DFT results

| Compound | System | Functional | Mean atomic volume [A^3/atom] |
|---|---|---|---|
| full-Heusler AlCo$_2$Mn | ε$_{biax}$ = +1.6% in the (110) plane | DFT-PBEsol | 11.4 |